{"formula": "GaNSc3", "sg": "No. 221", "xc": "r²SCAN", "work of adhesion at the interface with Mg(0001) calculated with the r2SCAN functional [J m-2]": 1.31, "wetting ratio with the magnesium (0001) surface calculated using the r²SCAN meta-GGA": 1.075}
{"formula": "MgCuGa", "sg": "Amm2", "xc": "r²SCAN", "work of adhesion at the interface with Mg(0001) calculated with the r2SCAN functional [J m-2]": 1.46}
{"formula": "MgNi2O3", "sg": "Immm", "case": "partner: Mg(0001)", "xc": "r²SCAN", "work of adhesion at the interface with Mg(0001) calculated with the r2SCAN functional [J m-2]": 1.41, "wetting ratio with the magnesium (0001) surface calculated using the r²SCAN meta-GGA": 1.156, "γ_int with Mg(0001) (r2SCAN) [J m-2]": 0.34}
{"formula": "Mn4Fe3Al", "sg": "Immm", "xc": "r²SCAN", "work of adhesion at the interface with Mg(0001) calculated with the r2SCAN functional [J m-2]": 2.30, "wetting ratio with the magnesium (0001) surface calculated using the r²SCAN meta-GGA": 1.886}